Simulation summary

formula  case  functional  remark  result  observed
TiRh3 contact on InP(001)  -  r²SCAN with HSE06 band edges  this method failed its lab check  φBn 0.52 eV; φBp 0.81 eV  -
trigonal PtSe2(0001) deposited on rhombohedral Al2O3(0001)  -  r²SCAN+rVV10  -  shortest interatomic distance across the interface 2.75 angstrom; interface dipole (ID) -0.42 eV  -
ZrGa contact on Ge(001)  -  r²SCAN with HSE06 band edges  this method failed its lab check  φBn 0.24 eV; φBp 0.41 eV  -
Zr6FeAl2 contact on β-Ga2O3(100)  -  r2SCAN  -  interface energy E_int -3.28 J/m^2  -
Pm-3m ScAl3(110) on P-4m2 InGaP2(100) [zincblende (110)]  -  r²SCAN+rVV10  this method failed a lab check: work of separation  work of separation W_sep 1.91 J/m^2  -
orthorhombic Sn2S3(101) on cubic SrTiO3(110)  -  r²SCAN+rVV10 with HSE06 band edges  -  Ev(Sn2S3) - Ev(SrTiO3) 1.69 eV; Ec(Sn2S3) - Ec(SrTiO3) -0.43 eV  -
chalcopyrite AgGaTe2(110) on tetragonal CdSnAs2(110)  -  r²SCAN+rVV10  not checked against measurements  Ev(AgGaTe2) - Ev(CdSnAs2) 0.13 eV; Ec(AgGaTe2) - Ec(CdSnAs2) 0.75 eV  -
In(101) on ZnWO4(010) (wolframite structure)  -  r²SCAN+rVV10  this method failed a lab check: a work of adhesion's change between two substrates  work of separation W_sep 0.49 J/m^2; work of adhesion Wad (at most 2γ_metal) 0.49 J/m^2; equilibrium contact angle 93 °  -
AuAl2 on GaN(0001)  -  r²SCAN with HSE06 band edges  this method failed its lab check  φBn 0.53 eV; φBp 2.62 eV  -
hexagonal Sc5Si3(0001) deposited on hexagonal Zr5Ge3(0001)  -  r²SCAN+rVV10  -  work of separation W_sep 3.77 J/m^2; shortest interatomic distance across the interface 2.84 angstrom; Φ(Sc5Si3) − Φ(Zr5Ge3) 1.28 eV  -
cubic SiC2N4(100) deposited on cubic RuSi(100)  -  r²SCAN+rVV10  -  work of separation W_sep 1.40 J/m^2; shortest interatomic distance across the interface 1.82 angstrom; interface dipole (ID) 2.38 eV  -
substitutional Sc on the Ga or In site at the In0.5Ga0.5P/GaAs(001) heterointerface  1.56×10¹⁴ atoms/cm²  r2SCAN  -  segregation energy E_seg from the GaAs interior -0.37 eV; segregation energy E_seg from the In0.5Ga0.5P interior 0.12 eV; E(dopant in In0.5Ga0.5P) − E(dopant in GaAs) -0.48 eV; change in band lineup (In0.5Ga0.5P minus GaAs) 0.01 eV  -
Pt(001) on SiC(110) (zinc blende structure)  -  r²SCAN+rVV10 with HSE06 band edges  -  φBn 0.89 eV  Pt on SiC (6H): Schottky barrier for electrons 1.3 eV ((0001) face, n-type, laterally homogeneous, image-force lowering not corrected, BEEM)
tetragonal BaNb7O9(001) deposited on monoclinic Ga2O3(100)  -  r²SCAN+rVV10  this method failed a lab check: work of separation  work of separation W_sep 1.54 J/m^2  -
Pd2Si contact on InAlP2(110)  -  r2SCAN  -  interface energy E_int 0.92 J/m^2  -
monoclinic CuAl(11-2) deposited on hexagonal TiB2(10-11)  -  r²SCAN+rVV10  -  work of separation W_sep 3.24 J/m^2; shortest interatomic distance across the interface 2.00 angstrom; Φ(CuAl) − Φ(TiB2) -0.25 eV  -
VNi3 contact on β-Ga2O3(100)  -  r²SCAN with HSE06 band edges  this method failed its lab check  φBn 0.31 eV; φBp 3.87 eV  -
Pmmn Cu3Al(100) on Pnma GdAlO3(110)  -  r²SCAN+rVV10 with HSE06 band edges  this method failed a lab check: a barrier's change between two metals on one substrate; 4f levels left out  φBn 2.68 eV; φBp 4.16 eV  -
monolayer arsenene contacted by In(101)  -  r²SCAN+rVV10  -  Wad (unrelaxed) 0.453 J/m^2; interfacial spacing 3.012 angstrom; work function Φ of the contact 3.910 eV; vacuum level change (sheet-covered minus bare surface) 0.227 eV  -
tetragonal Ag4SiO4(101) deposited on orthorhombic GeS(100)  -  r²SCAN+rVV10  -  work of separation W_sep 0.99 J/m^2; shortest interatomic distance across the interface 1.92 angstrom; interface dipole (ID) 0.12 eV  -
ZrCr2 contact on H-terminated diamond(001)  -  r2SCAN  -  interface energy E_int 2.70 J/m^2  -
cubic MgPd(100) deposited on 6H SiC(10-10)  -  r²SCAN+rVV10  -  shortest interatomic distance across the interface 2.08 angstrom; interface dipole (ID) -0.75 eV  -
Cmc21 BaMgF4(010) on Pmc21 ScAlN2(010) [wurtzite (10-10)]  -  r²SCAN+rVV10  -  work of separation W_sep 1.03 J/m^2; shortest interatomic distance across the interface 2.27 angstrom; interface dipole (ID) -0.17 eV  -
tetragonal TiAlN2(001) [rock salt (100)] deposited on orthorhombic PtSi(100)  -  r²SCAN+rVV10  -  work of separation W_sep 2.66 J/m^2; shortest interatomic distance across the interface 1.88 angstrom; Φ(TiAlN2) − Φ(PtSi) -3.43 eV  -